DFT results

Formula	Symmetry	Case	Theory	Minimum optical phonon frequency ω_min at the Γ point (imaginary modes negative) [1/cm]
AlScO3	Cm, monoclinic	-	rigid-ion Morse (force field)	-27.42
AlNiCo2	C2/m, monoclinic	-	PET-OMat-S (machine-learned potential)	95.88
HfSiTe	-	2D sheet, ε_biax = +0.5% in plane	SevenNet-0 (machine-learned potential)	41.59
AlWTa	P-6m2, hexagonal	-	EAM (force field)	-98.28
marcasite-type OsP2	Pnnm, orthorhombic	-0.8% uniaxial strain parallel to [010]	r2SCAN	157.9
SbF3	Pm-3m, cubic	-	PET-MAD-S 1.6 (machine-learned potential)	-277.5
Ge3Si	P-4m2	+2% uniaxial strain along [001]	PET-OMat-S (machine-learned potential)	89.96
LaCaNaCl6	P312, trigonal	-	PET-MAD-S 1.6 (machine-learned potential)	37.50